Calculated properties

1. Au₂Cu₁₃ intermetallic (#2): PBEsol mean density of states in a window of roughly ±0.4 eV centred on E_F 0.290 states/eV per atom, polycrystalline shear modulus in the Voigt-Reuss-Hill approximation 47.65 GPa, Young's modulus E in the Hill approximation 130.6 GPa, ν_VRH 0.371, v_L (polycrystal) 4.570 km s⁻¹, transverse acoustic velocity v_T in polycrystalline form 2.072 km s⁻¹
2. ZrFe₅Ga₇ intermetallic (#5), neutral gallium-site vacancy (VGa) (next to 4 Fe and 6 Ga), 26-atom cell: WC mean density of states in a window of roughly ±0.4 eV centred on E_F 0.657 states/eV per atom, DOS spin polarization near E_F -18.68 %, net magnetic moment of the simulation cell (spin only) 19.48 Bohr magnetons, maximum local spin moment 2.320 Bohr magnetons
3. Na3AuIn2 (Fd-3m): PBEsol mean density of states in a window of roughly ±0.4 eV centred on E_F 0.345 states/eV per atom
4. Cu2Sb-type manganese aluminum germanide (#129), aluminum-site cobalt (CoAl), 12.5% Co: r2SCAN+rVV10 mean density of states in a window of roughly ±0.4 eV centred on E_F 0.353 states/eV per atom, DOS spin polarization near E_F 16.10 %, net magnetic moment of the simulation cell (spin only) 19.92 Bohr magnetons, maximum local spin moment 2.583 Bohr magnetons
5. Zr₃S₃Se₂Te (#156), zirconium-site tantalum (TaZr) (next to 6 S), 1 in 12: HSE06+D3(BJ) mean density of states in a window of roughly ±0.4 eV centred on E_F 0.232 states/eV per atom
6. ReMo₃S₆Se₂ (#25): r2SCAN mean density of states in a window of roughly ±0.4 eV centred on E_F 0.264 states/eV per atom
7. TiRh₃ intermetallic (#221), titanium-site bismuth (BiTi), 11.1% Bi: r2SCAN mean density of states in a window of roughly ±0.4 eV centred on E_F 0.776 states/eV per atom
8. lanthanum iridium boride (La₂Ir₅B₄) (#69), neutral boron-site vacancy (VB), 33-atom cell: PBEsol mean density of states in a window of roughly ±0.4 eV centred on E_F 0.226 states/eV per atom
9. L10 FeNi, iron-site copper (CuFe), 1 in 16: r2SCAN mean density of states in a window of roughly ±0.4 eV centred on E_F 0.620 states/eV per atom, DOS spin polarization near E_F -56.31 %, net magnetic moment of the simulation cell (spin only) 53.84 Bohr magnetons, maximum local spin moment 3.032 Bohr magnetons
10. palladium copper oxide (PdCuO₂) (#166): SOGGA11 mean density of states in a window of roughly ±0.4 eV centred on E_F 0.808 states/eV per atom
11. Sr₃MgCu₃ intermetallic (#11): SG4 mean density of states in a window of roughly ±0.4 eV centred on E_F 0.593 states/eV per atom
12. Sr₂IrZn₇ intermetallic (#115), neutral strontium-site vacancy (VSr), 30-atom cell: PBEsol mean density of states in a window of roughly ±0.4 eV centred on E_F 0.490 states/eV per atom
13. Ti₄Co₃Pd intermetallic (#166), neutral cobalt on the palladium site (CoPd), 32-atom cell: TM mean density of states in a window of roughly ±0.4 eV centred on E_F 0.985 states/eV per atom, DOS spin polarization near E_F 28.48 %, net magnetic moment of the simulation cell (spin only) 11.87 Bohr magnetons, maximum local spin moment 1.262 Bohr magnetons
14. PuOsB4 (Cmmm): PBEsol+SOC (remark: not the ground state) mean density of states in a window of roughly ±0.4 eV centred on E_F 0.795 states/eV per atom, maximum local spin moment 3.900 Bohr magnetons, max. abs. orbital moment on a single atom 1.961 Bohr magnetons
15. BaPt₄In₆ intermetallic (#187), indium-site lead (PbIn) (12-fold site), 1 in 18: HISS mean density of states in a window of roughly ±0.4 eV centred on E_F 0.273 states/eV per atom
16. CrB-type scandium monosilicide: LDA mean density of states in a window of roughly ±0.4 eV centred on E_F 0.549 states/eV per atom
17. Nb₅BSi₃ (#193), boron-site aluminum (AlB), 1 in 4: r2SCAN mean density of states in a window of roughly ±0.4 eV centred on E_F 0.432 states/eV per atom
18. La₄Pt intermetallic (#87), neutral lanthanum self-interstitial (Laᵢ), 25-atom cell: r2SCAN+SOC mean density of states in a window of roughly ±0.4 eV centred on E_F 1.145 states/eV per atom
19. Sr₂Zn₇Al intermetallic (#21), strontium-site calcium (CaSr), 1 in 6: PBEsol mean density of states in a window of roughly ±0.4 eV centred on E_F 0.469 states/eV per atom
20. Y₄CoGa₃ intermetallic (#25): HISS mean density of states in a window of roughly ±0.4 eV centred on E_F 0.661 states/eV per atom
21. Y₂PdAg intermetallic (#123), neutral palladium-site vacancy (VPd), 32-atom cell: r2SCAN+SOC mean density of states in a window of roughly ±0.4 eV centred on E_F 0.693 states/eV per atom
22. Au5Sn (C2/m): PBEsol mean density of states in a window of roughly ±0.4 eV centred on E_F 0.287 states/eV per atom
23. TiS2 (P-3m1): r2SCAN+D3(BJ) mean density of states in a window of roughly ±0.4 eV centred on E_F 0.149 states/eV per atom
24. Sc₄RhZnGa₂ intermetallic (#166), neutral gallium on the rhodium site (GaRh), 32-atom cell: PBEsol mean density of states in a window of roughly ±0.4 eV centred on E_F 0.553 states/eV per atom
25. Zr₆RhSn intermetallic (#200): AM05 mean density of states in a window of roughly ±0.4 eV centred on E_F 1.159 states/eV per atom
26. Heusler Co₂MnSi, silicon-site palladium (PdSi), 1 in 8: r2SCAN mean density of states in a window of roughly ±0.4 eV centred on E_F 0.396 states/eV per atom, net magnetic moment of the simulation cell (spin only) 42 Bohr magnetons, maximum local spin moment 3.267 Bohr magnetons
27. ZrTa₂Al₄ intermetallic (#139), neutral zirconium on the aluminum site (ZrAl), 28-atom cell: HSE06 mean density of states in a window of roughly ±0.4 eV centred on E_F 0.387 states/eV per atom
28. Ti₄TaW₁₃ intermetallic (#156), close pair: HSE06 mean density of states in a window of roughly ±0.4 eV centred on E_F 0.628 states/eV per atom
29. CuGaTe2 (P3m1), I substituting for Te (next to 3 Cu and 1 Ga), 1 in 18: r2SCAN (remark: doubtful: the average over energy may be far from the value at the Fermi level itself, and can even change the other way) mean density of states in a window of roughly ±0.4 eV centred on E_F 0.225 states/eV per atom
30. hP16-tungsten triboride, neutral tungsten-site vacancy (VW) (site 1 of 2), 48-atom cell: r2SCAN mean density of states in a window of roughly ±0.4 eV centred on E_F 0.249 states/eV per atom
31. iron rhodium cobalt nitride (FeRhCo₂N) (#10), nitrogen-site phosphorus (PN), 1 in 6: r2SCAN mean density of states in a window of roughly ±0.4 eV centred on E_F 0.662 states/eV per atom, DOS spin polarization near E_F -57.04 %, net magnetic moment of the simulation cell (spin only) 42.27 Bohr magnetons, maximum local spin moment 3.218 Bohr magnetons
32. Mn₂Pd₇Sn₃ intermetallic (#139), neutral manganese on the tin site (MnSn) (8-fold site), 24-atom cell: HSE06 mean density of states in a window of roughly ±0.4 eV centred on E_F 0.322 states/eV per atom, DOS spin polarization near E_F -3.37 %, net magnetic moment of the simulation cell (spin only) 23.33 Bohr magnetons, maximum local spin moment 4.516 Bohr magnetons